Calculated properties

At the an index that was given by hand level, orthorhombic SnRhMg3 (Cmcm) (gap: HSE06) (remark: with an index that was given by hand) shows a mask ΔBF between two pitches of 16.8 nm, a thickness for OD 3 at 193 nm of 67 nm, a photomask dense-line image contrast of 94.0 %, a thin-film refractive index (n) at λ = 193 nm of 0.75 and a 193 nm k value of the film of 1.72.